First-principles data

Compound	Case	Method	Remark	Overall reaction energy, normalized per atom removed [eV]
clean CuO(111) slab	reaction Cu* + 2 HCOOH(g) → Cu vacancy holding 2 H + Cu(HCOO)2(g) at a top Cu atom (originally bonded to 3 O), 1.39 nm² cell	r2SCAN+rVV10	this method missed its lab check on which materials etch; another spin state is close in energy; r2SCAN+rVV10 distorts this crystal's cell	-0.07
fluorinated β-phase Ga<sub>2</sub>O<sub>3</sub>(010) with 11.6 F per square nanometre	reaction Ga* + 3 F* + 2 N2H4(g) → Ga vacancy + GaF3(N2H4)2(g) at a top Ga atom (originally bonded to 3 F and 2 O), 1.37 nm² cell	rev-vdW-DF2//r2SCAN+rVV10	not checked against measurements; the surface is metastable, as it has a lower form	1.42